DFT results

Crystal  Space group  Theory  Energy separation between the two highest valence bands [eV]
ZnV₂O₆ (zinc metavanadate)  C2/c  r2SCAN  0.12